We ran B3LYP-D4/C-PCM on the second transition state in the aqueous cleavage of the Si-O bond of Si(OSiH3)(CH3)2-OSiH3 (a cluster model of a low-k organosilicate) by H2F3⁻ (3 further explicit waters, etchant at 1 mol/L, associative path; at this point: Si-O breaks) and found that its length of the Si–O bond to the leaving group is 2.296 Å and its imaginary frequency magnitude is 76 cm⁻¹.